formula  functional  remark  mass density (ρ) [g/cc]
a-AlSrLaOxNy (Al:Sr:La = 75:15:10, O:N = 64:36)  r2SCAN+rVV10  a learned potential made the glass  3.79